DFT results

formula	space group	functional	remark	highest phonon wavenumber at q = 0 (without LO–TO splitting) [1/cm]
ordered InAs0.5Sb0.5	Pmm2, #25	r²SCAN	without LO-TO splitting	215